First-principles data

c-BN, Mg_{B}, charge +1, 2 unpaired electrons | DFT (PBEsol) (remark: rough, as its spin state depends on the k-points) | shortest Mg–N interatomic distance 1.82 Å | spring constant for stretching between magnesium and the closest nitrogen atom 20.4 eV/Å² | d(Mg–N) for the 2nd–4th nearest N atoms 1.85 Å | k_stretch(Mg–N) for the 2nd–4th closest N atoms to Mg 16.6 eV/Å²
AlN, Mg_{Al}, charge -1 | HSE06 hybrid DFT | magnesium–nitrogen distance for the 3 closest nitrogen neighbors 2.01 Å | Mg–N stretching force constant for the 3 nearest N neighbors 6.9 eV/Å² | interatomic distance r(Mg–N) to the 4th closest N atom 2.04 Å | spring constant along the line from magnesium to the 4th closest nitrogen atom 5.4 eV/Å²
InN, Mg_{In}, charge -1 | HSE06 hybrid DFT | magnesium–nitrogen distance for the 4 closest nitrogen neighbors 2.11 Å | Mg–N stretching force constant for the 4 nearest N neighbors 3.8 eV/Å²